Calculated properties

| crystal | space group | case | theory | substitution energy E_sub [eV] |
|---|---|---|---|---|
| NiSi2 | Fm-3m | Mo substituting for Ni, 1 in 16 | rVV10 | 1.2 |
| CaP | P-62m | Pb substituting for P (site 1 of 2), 1 in 18 | DFT-r2SCAN | 2.6 |
| NbW3Se6Te2 | Pm | Mo substituting for W (site 1 of 3), 1 in 6 | r2SCAN+rVV10 | -0.5 |
| LaPdCuSn2 | Cmme | Pt replacing Pd (PtPd), on 1 of 6 sublattice sites | DFT-HSE06 | -0.3 |